Formula	Space group	Functional	Result
orthorhombic NiGe	Pnma, #62	DFT-r2SCAN	vibrational free energy (50 K) 34 meV/atom; vibrational free energy (100 K) 32 meV/atom; vibrational free energy (200 K) 16 meV/atom; vibrational free energy (298 K) -11 meV/atom; vibrational free energy (600 K) -134 meV/atom; vibrational free energy (1000 K) -357 meV/atom
GdRuO4	C2/c, #15	DFT-r2SCAN	rms displacement along one axis at 298 K (Gd) 0.065 Å; rms displacement along one axis at 298 K (Ru) 0.056 Å; rms displacement along one axis at 298 K (O) 0.078 Å
BaNi2Ge	Pmmn, #59	DFT-r2SCAN	percent change of axes for 1 percent of volume (a) 0.21; percent change of axes for 1 percent of volume (b) 0.31; percent change of axes for 1 percent of volume (c) 0.48
ordered Ge0.75Si0.25Te	Pmn2_1, #31	r2SCAN+rVV10	polar well depth upper bound 11.8 meV/atom; non-polar reference's energy above the crystal 11.8 meV/atom